First-principles data

Within transition-state theory on r2SCAN+rVV10, the reaction O-H* + HfCp2Cl2 → O-Hf(C5H5)Cl2* + CpH (HfCp2Cl2 = dichlorobis(cyclopentadienyl)hafnium) at a full inhibitor layer of (dimethylamino)trimethylsilane (bound by SiMe3(NMe2) + H* → SiC3H9* + C2H7N; 2.5 per nm²), less one molecule per cell, on a-HfO2 with a surface OH coverage of 6.7 per nm² (1.19 nm² surface unit cell, gas-phase pressure of 10 Pa) (remark: not checked against measurements; from a constrained structure, not a true saddle; one patch of a glass that a learned potential made; other bonds change too; with estimated vibrations) is found to have a log10 of the net rate per site in s⁻¹ at 150 °C, ignoring competing reactions of -18.7, a log10 of the net rate per site in s⁻¹ at 250 °C, ignoring competing reactions of -15.5 and a log10 of the net rate per site in s⁻¹ at 350 °C, ignoring competing reactions of -13.4.
The reaction O-H* + Hf(NMe2)4 → O-Hf(NMe2)3* + HNMe2 (Hf(NMe2)4 = tetrakis(dimethylamido)hafnium) at a full inhibitor layer of aniline (bound by aniline + OH* → C6H6N* + H2O; 2.7 per nm²) on a-TiO2 with a surface OH coverage of 4.1 per nm² (1.46 nm² surface unit cell, gas-phase pressure of 10 Pa) was studied in transition-state theory on r2SCAN+rVV10 (remark: not checked against measurements; a surface atom is drawn up, over an unknown barrier; one patch of a glass that a learned potential made; with estimated vibrations), where its log10 of the net rate per site in s⁻¹ at 150 °C, ignoring competing reactions equals -1.2, its log10 of the net rate per site in s⁻¹ at 250 °C, ignoring competing reactions equals 2.4 and its log10 of the net rate per site in s⁻¹ at 350 °C, ignoring competing reactions equals 2.9.
The reaction Mo(CO)6 → Mo(CO)5* + CO at a full inhibitor layer of butylphosphonic acid (bound by BuPO3H2 + OH* → PC4H10O3* + H2O; 3.4 per nm²) on amorphous SiO2 with 4.1 OH per nm² (1.45 nm² cell, gas at 10 Pa) was studied in transition-state theory on rev-vdW-DF2//r2SCAN+rVV10 (remark: not checked against measurements; from a constrained structure, not a true saddle; one patch of a glass that a learned potential made; the slab has a lower form; with estimated vibrations), where its log10 of the net rate per site in s⁻¹ at 150 °C, ignoring competing reactions equals -24.9, its log10 of the net rate per site in s⁻¹ at 250 °C, ignoring competing reactions equals -20.3 and its log10 of the net rate per site in s⁻¹ at 350 °C, ignoring competing reactions equals -17.1.
The reaction N-H* + LaCp3 → N-La(C5H5)2* + CpH (LaCp3 = tris(cyclopentadienyl)lanthanum) on a-Si3N4 with an areal density of 4.3 per nm² for NH2 and 4.3 per nm² for NH (1.16 nm² surface unit cell, gas-phase pressure of 10 Pa) was studied in transition-state theory on r2SCAN+rVV10 (remark: this method missed its lab check on sticking probabilities; crowded by its periodic images; its edge-sharing tetrahedra may be unusually reactive; one patch of a glass that a learned potential made; the slab has a lower form), where its log10 of the net rate per site in s⁻¹ at 150 °C, ignoring competing reactions equals 2.6, its log10 of the net rate per site in s⁻¹ at 250 °C, ignoring competing reactions equals 3.6, its log10 of the net rate per site in s⁻¹ at 350 °C, ignoring competing reactions equals 3.0 and its log10 of the net rate per site in s⁻¹ at 450 °C, ignoring competing reactions equals 2.4.
Within transition-state theory on rev-vdW-DF2//r2SCAN+rVV10, the reaction [C2H3O2]* + Mo(NMe2)4 → NMe2* + [C2H3O2]Mo(NMe2)3* (Mo(NMe2)4 = tetrakis(dimethylamido)molybdenum) at a full inhibitor layer of acetic acid (bound by AcOH → C2H3O2* + ½ H2; 7.4 per nm²) on bare W(110) (1.48 nm² cell, gas at 10 Pa) (remark: not checked against measurements; from a constrained structure, not a true saddle; the final products' energy is unknown; with estimated vibrations) is found to have a log10 of the net rate per site in s⁻¹ at 150 °C, ignoring competing reactions of -102.3, a log10 of the net rate per site in s⁻¹ at 250 °C, ignoring competing reactions of -83.9 and a log10 of the net rate per site in s⁻¹ at 350 °C, ignoring competing reactions of -71.4.
The reaction [C5HF6O2]* + HfCp(NMe2)3 → NMe2* + [C5HF6O2]Hf(C5H5)(NMe2)2* (HfCp(NMe2)3 = (cyclopentadienyl)tris(dimethylamido)hafnium) at a full inhibitor layer of hexafluoroacetylacetone (enol) (bound by Hhfac → C5HO2F6* + ½ H2; 2.5 per nm²) on Ru (0001), bare (1.57 nm² surface unit cell, gas-phase pressure of 10 Pa) was studied in transition-state theory on r2SCAN+rVV10 (remark: not checked against measurements; from a constrained structure, not a true saddle; the final products' energy is unknown; with estimated vibrations), where its log10 of the net rate per site in s⁻¹ at 150 °C, ignoring competing reactions equals -44.0, its log10 of the net rate per site in s⁻¹ at 250 °C, ignoring competing reactions equals -36.9 and its log10 of the net rate per site in s⁻¹ at 350 °C, ignoring competing reactions equals -32.1.
Within transition-state theory on r2SCAN+rVV10, the reaction Et2S → C2H5S* + C2H5* (Et2S = diethyl sulfide) on Cu (111), bare (0.88 nm² surface unit cell, gas-phase pressure of 10 Pa) (remark: this method missed its lab check on sticking probabilities; a structure isn't fully relaxed; the product can fall back, so it assumes a further step that takes 1 s; with estimated vibrations) is found to have a log10 of the net rate per site in s⁻¹ at 150 °C, ignoring competing reactions of -2.9, a log10 of the net rate per site in s⁻¹ at 250 °C, ignoring competing reactions of -1.0, a log10 of the net rate per site in s⁻¹ at 350 °C, ignoring competing reactions of -2.5 and a log10 of the net rate per site in s⁻¹ at 450 °C, ignoring competing reactions of -3.9.
The reaction Cl* + PH2(tBu) → PH(tBu)* + HCl (PH2(tBu) = (tert-butyl)phosphine) on Cl-terminated Si(100)-(2×1), one Cl per surface dimer atom (1.18 nm² surface unit cell, gas-phase pressure of 10 Pa) was studied in transition-state theory on optB88-vdW//r2SCAN+rVV10 (remark: r2SCAN+rVV10 missed its lab check on sticking probabilities; a higher saddle may lie on the way; the saddle may be that of another motion), where its log10 of the net rate per site in s⁻¹ at 150 °C, ignoring competing reactions equals -10.6, its log10 of the net rate per site in s⁻¹ at 250 °C, ignoring competing reactions equals -8.9, its log10 of the net rate per site in s⁻¹ at 350 °C, ignoring competing reactions equals -7.7 and its log10 of the net rate per site in s⁻¹ at 450 °C, ignoring competing reactions equals -6.8.
Within transition-state theory on optB88-vdW//r2SCAN+rVV10, the reaction [C2H5O]* + MoOCl4 → Cl* + [C2H5O]MoOCl3 at a full inhibitor layer of ethanol (bound by EtOH + OH* → C2H5O* + H2O; 5.4 per nm²), less one molecule per cell, on a-Al2O3 with a surface OH coverage of 7.2 per nm² (1.11 nm² surface unit cell, gas-phase pressure of 10 Pa) (remark: not checked against measurements; an unconfirmed saddle; in the adsorbed product the ligand only bridges to the surface; one patch of a glass that a learned potential made; the slab has a lower form; with estimated vibrations) is found to have a log10 of the net rate per site in s⁻¹ at 250 °C, ignoring competing reactions of 0.2, a log10 of the net rate per site in s⁻¹ at 400 °C, ignoring competing reactions of 1.3 and a log10 of the net rate per site in s⁻¹ at 550 °C, ignoring competing reactions of 1.8.
Within transition-state theory on HSE06-D3(BJ)//r2SCAN+rVV10, the reaction EtOH → OEt* + H* (by O-H scission; EtOH = ethanol) on amorphous WO3 with 4.1 OH per nm² (a model of tungsten's native oxide) (1.46 nm² cell, gas at 10 Pa) (remark: r2SCAN+rVV10 missed its lab check on sticking probabilities; one patch of a glass that a learned potential made; the product can fall back, so it assumes a further step that takes 1 s; with estimated vibrations) is found to have a log10 of the net rate per site in s⁻¹ at 150 °C, ignoring competing reactions of -6.2, a log10 of the net rate per site in s⁻¹ at 250 °C, ignoring competing reactions of -7.6, a log10 of the net rate per site in s⁻¹ at 350 °C, ignoring competing reactions of -8.5 and a log10 of the net rate per site in s⁻¹ at 450 °C, ignoring competing reactions of -9.2.
The reaction Ru(C5H5)* + H2 → RuH(C5H5)* + H* (with that H on an atom that held the fragment) on hydroxylated monoclinic ZrO2(-111), with 4.5 bridging OH per nm², carrying the product of O-H* + RuCp2 → O-Ru(C5H5)* + CpH (1.33 nm² surface unit cell, gas-phase pressure of 10 Pa) was studied in transition-state theory on optB88-vdW//r2SCAN+rVV10 (remark: not checked against measurements; a lower path may exist; the precursor's own reaction is doubtful; the product can fall back, so it assumes a further step that takes 1 s), where its log10 of the net rate per site in s⁻¹ at 150 °C, ignoring competing reactions equals -8.2, its log10 of the net rate per site in s⁻¹ at 250 °C, ignoring competing reactions equals -7.8, its log10 of the net rate per site in s⁻¹ at 350 °C, ignoring competing reactions equals -8.2 and its log10 of the net rate per site in s⁻¹ at 450 °C, ignoring competing reactions equals -8.6.
Within transition-state theory on r2SCAN+rVV10, the reaction [C4H9O3P]H* + Hf(NMe2)4 → [C4H9O3P]Hf(NMe2)3* + HNMe2 (Hf(NMe2)4 = tetrakis(dimethylamido)hafnium) at a full inhibitor layer of butylphosphonic acid (bound by BuPO3H2 → PC4H10O3* + ½ H2; 5.9 per nm²) on Mo (110), bare (1.54 nm² surface unit cell, gas-phase pressure of 10 Pa) (remark: not checked against measurements; from a constrained structure, not a true saddle; the final products' energy is unknown; with estimated vibrations) is found to have a log10 of the net rate per site in s⁻¹ at 150 °C, ignoring competing reactions of -64.8, a log10 of the net rate per site in s⁻¹ at 250 °C, ignoring competing reactions of -53.6 and a log10 of the net rate per site in s⁻¹ at 350 °C, ignoring competing reactions of -46.0.
The reaction MoO2Br2 → MoO2Br* + Br* at a full inhibitor layer of bis(dimethylamino)dimethylsilane (bound by SiMe2(NMe2)2 → SiC4H12N* + C2H6N*; 1.1 per nm²), less one molecule per cell, on bare TiN(100) (1.78 nm² cell, gas at 10 Pa) was studied in transition-state theory on optB88-vdW//r2SCAN+rVV10 (remark: not checked against measurements; its electronic state is in doubt; the product can fall back, so it assumes a further step that takes 1 s; with estimated vibrations), where its log10 of the net rate per site in s⁻¹ at 250 °C, ignoring competing reactions equals -4.4, its log10 of the net rate per site in s⁻¹ at 400 °C, ignoring competing reactions equals -3.2 and its log10 of the net rate per site in s⁻¹ at 550 °C, ignoring competing reactions equals -2.4.
Within transition-state theory on r2SCAN+rVV10, the reaction TiCl4 → TiCl3* + Cl* (with one of the surface's OH pulled off it and onto the Ti, so that the unit has no bond to the surface) on Cu2O(100) with 5.6×10¹⁴ cm⁻² bridging OH (copper native oxide model) (1.43 nm² surface unit cell, gas-phase pressure of 10 Pa) (remark: this method missed its lab check on sticking probabilities; a product has no bond to the surface, and might desorb; includes a rearrangement of the surface; the product can fall back, so it assumes a further step that takes 1 s) is found to have a log10 of the net rate per site in s⁻¹ at 150 °C, ignoring competing reactions of 4.1, a log10 of the net rate per site in s⁻¹ at 250 °C, ignoring competing reactions of 3.3, a log10 of the net rate per site in s⁻¹ at 350 °C, ignoring competing reactions of 1.0 and a log10 of the net rate per site in s⁻¹ at 450 °C, ignoring competing reactions of -0.8.